Calculated properties

| Formula | Symmetry | System | Method | Remark | Result |
|---|---|---|---|---|---|
| In2SeS | R3m, No. 160 | neutral S vacancy defect, vs. pure elements, 28 atoms/cell | optB88-vdW | doubtful: it includes the strain energy of another functional's geometry | ΔE_f 2.50 eV |
| Li4AgCl3Br2 | Immm | - | PBE0 | - | calculated energy gap 5.20 eV |